DFT results

## Lu3MgCo2 in P4/mmm, no. 123
DFT (r2SCAN) results
volume per atom: 20.7 Å^3/atom